1. tetragonal AlBN2 [P-4m2], neutral nitrogen-site vacancy (V_N) (next to 4 Al), 32 atoms/cell: HSE06 calculated widest gap in the density of states around E_F 1.690 eV, calculated HOMO-LUMO gap 1.302 eV, net magnetic moment of the simulation cell (spin only) 1 Bohr magnetons, highest spin magnetic moment among all atomic sites 0.063 Bohr magnetons
2. Rh4NiSi2 [R-3m], (10-11) surface, 10.3 Å film: r2SCAN+rVV10 net spin moment 0.25 μB/atom